## Mg2Ni3Pt (#166), (01-12) surface plane
DFT-r2SCAN results
workfunction: 4.12 eV

## β1-Cu3Al, (2 1 1) surface plane
DFT-r2SCAN results
workfunction: 4.56 eV

## ordered Ge0.25Si0.75 (#164), (10-10) surface plane
r²SCAN+rVV10 results
workfunction: 4.80 eV

## In14NbTe14 (#2), (1 0 0) surface plane
r²SCAN+rVV10 results
workfunction: 4.33 eV

## Ti2Au (#139), (0 0 1) surface plane
DFT-r2SCAN results
workfunction: 4.58 eV

## Sc2Ta2W3Re2 (P-3m1), (01-12) surface
r²SCAN+rVV10 results
workfunction: 3.93 eV

## Ir2FeAl (#225), (3 3 1) surface plane
DFT-r2SCAN results
workfunction: 4.94 eV

## ZrSi2-type HfGe2, (0 2 1) surface plane
DFT-r2SCAN results
workfunction: 4.65 eV